Simulation summary

compound	space group	theory	E_f [eV atom⁻¹]	measured
La2WN3	C2/m, no. 12	r2SCAN	-1.30	-
Pd8Ag	I4/mmm, no. 139	r2SCAN	0.00	-
tin monoxide	Cmce, no. 64	optB86b-vdW	-1.29	SnO (P4/nmm): formation enthalpy = -68.4 kcal/mol (single crystal, 298 K)
Gd3ScO	Pm-3m, no. 221	r2SCAN	-1.17	-
Cs2AgVS4	Fddd, no. 70	r²SCAN+rVV10	-1.16	-
plutonium	I4/mmm, no. 139	r2SCAN	-0.01	-
HoAsSe	Pnma, no. 62	r²SCAN+rVV10	-1.68	-
strontium yttrium tantalate	P21/c, no. 14	r²SCAN+rVV10	-3.53	-